| crystal | space group | method | result |
|---|---|---|---|
| NaCa2ScTe4 | P2/m, No. 10 | r2SCAN+rVV10 | avg. Bader vol. (Na) 9.2 Å³; avg. Bader vol. (Ca) 14.7 Å³; avg. Bader vol. (Sc) 12.4 Å³; avg. Bader vol. (Te) 46.8 Å³ |
| Y5CoIn2 | Pbam | r2SCAN | avg. Bader vol. (Y) 19.6 Å³; avg. Bader vol. (Co) 34.4 Å³; avg. Bader vol. (In) 40.3 Å³ |
| BiIn2WO8 | Cmmm, No. 65 | r2SCAN | avg. Bader vol. (Bi) 15.5 Å³; avg. Bader vol. (In) 11.6 Å³; avg. Bader vol. (W) 8.8 Å³; avg. Bader vol. (O) 13.6 Å³ |
| NaSr2BiS4 | Imma, No. 74 | r2SCAN+rVV10 | avg. Bader vol. (Na) 9.2 Å³; avg. Bader vol. (Sr) 18.5 Å³; avg. Bader vol. (Bi) 22.3 Å³; avg. Bader vol. (S) 33.1 Å³ |
| TiTaFe2 | P4/mmm, No. 123 | r2SCAN | avg. Bader vol. (Ti) 9.8 Å³; avg. Bader vol. (Ta) 14.9 Å³; avg. Bader vol. (Fe) 15.2 Å³ |
| (NH4)2Mg(SO4)2·6H2O | P21/c | r2SCAN+rVV10 | avg. Bader vol. (N) 16.3 Å³; avg. Bader vol. (H) 2.0 Å³; avg. Bader vol. (Mg) 4.6 Å³; avg. Bader vol. (S) 3.6 Å³; avg. Bader vol. (O) 17.5 Å³ |
| C4H8AgNO3S2 | P21/c, No. 14 | r2SCAN+rVV10 | avg. Bader vol. (Ag) 21.0 Å³; avg. Bader vol. (C) 8.9 Å³; avg. Bader vol. (O) 15.8 Å³; avg. Bader vol. (N) 5.9 Å³; avg. Bader vol. (H) 6.1 Å³; avg. Bader vol. (S) 21.4 Å³ |
| YZr2Ir2In3 | Amm2, No. 38 | r2SCAN | avg. Bader vol. (Y) 14.7 Å³; avg. Bader vol. (Zr) 14.5 Å³; avg. Bader vol. (Ir) 25.5 Å³; avg. Bader vol. (In) 24.5 Å³ |
| Rb2ScSi4O10F | P21/m, No. 11 | r2SCAN | avg. Bader vol. (Rb) 25.4 Å³; avg. Bader vol. (Sc) 8.4 Å³; avg. Bader vol. (Si) 2.8 Å³; avg. Bader vol. (O) 17.5 Å³; avg. Bader vol. (F) 15.8 Å³ |
| BaGaH5 | P21 | r2SCAN | avg. Bader vol. (Ba) 27.1 Å³; avg. Bader vol. (Ga) 15.4 Å³; avg. Bader vol. (H) 11.2 Å³ |
| Cs2LiCu2Br6 | C2/m | r2SCAN+U+rVV10 | avg. Bader vol. (Cs) 38.5 Å³; avg. Bader vol. (Li) 3.9 Å³; avg. Bader vol. (Cu) 13.8 Å³; avg. Bader vol. (Br) 36.8 Å³ |
| Ca6AsP2N | P21/c, No. 14 | r2SCAN | avg. Bader vol. (Ca) 15.3 Å³; avg. Bader vol. (As) 42.0 Å³; avg. Bader vol. (P) 44.8 Å³; avg. Bader vol. (N) 23.4 Å³ |
| Na2BeSiO4 | P21/c, No. 14 | r2SCAN | avg. Bader vol. (Na) 8.3 Å³; avg. Bader vol. (Be) 1.4 Å³; avg. Bader vol. (Si) 2.8 Å³; avg. Bader vol. (O) 16.3 Å³ |
| La2RuRh3Ge4 | P-4m2 | r2SCAN | avg. Bader vol. (La) 21.2 Å³; avg. Bader vol. (Ru) 18.7 Å³; avg. Bader vol. (Rh) 18.9 Å³; avg. Bader vol. (Ge) 17.3 Å³ |
| Au8Al2Si | Immm, No. 71 | r2SCAN | avg. Bader vol. (Au) 20.5 Å³; avg. Bader vol. (Al) 7.3 Å³; avg. Bader vol. (Si) 10.9 Å³ |
| SmRhH6 | R-3m, No. 166 | r2SCAN | avg. Bader vol. (Sm) 17.0 Å³; avg. Bader vol. (Rh) 16.5 Å³; avg. Bader vol. (H) 5.8 Å³ |